DFT results

## rock-salt PbSe [Fm-3m], sheared by +3.6% between the [001] and [110] axes
HSE06 results
remark: without LO-TO splitting
highest-frequency Γ mode without LO–TO splitting: 40 cm⁻¹
experimental value: unstrained PbSe (Fm-3m): zone-centre TO phonon 44 cm⁻¹ (300 K)